Computed values

formula & system & theory & minimum Co–Co bond length [Å] & Co-Co bond length (max) [Å] & shortest surface–adsorbate Co–C distance [Å] & largest Co(surface)–C(adsorbate) bond distance [Å] \\
\hline
bare Co(0001) & surface Co atom (bonded to 9 Co, and to 2 C of the adsorbate; 0.1 Å above the adsorbate-free surface's top heavy atom) beside intact adsorbed aniline, coverage 1.19 per nm² & r2SCAN+rVV10 & 2.43 & 2.59 & 2.04 & 2.39 \\